* Si$_2$H$_4$O$_2$SSe in Pc: DFT (PBEsol) calculated smallest direct gap 3.122 eV
* Np2Rh2Sn in P4/mbm: DFT (PBEsol) density 13.37 g/cm³, mean distance to the nearest neighbour 2.766 Å, lattice constant a 7.436 Å, lattice constant c 3.589 Å, mean distance from the Sn site to its 4 nearest neighbours 2.878 Å